RhCl(CO)2(ads) → RhCl(CO)(ads) + CO(ads) on Rh(111) was studied in r²SCAN+rVV10//rev-vdW-DF2 (remark: the same calculation in rev-vdW-DF2 missed its lab check; the slab's lower magnetic state isn't used), where its E_TS − E_IS, with the adsorbed reactant as initial state equals 0.31 eV and its TS energy vs. gas-phase reactant equals -3.82 eV.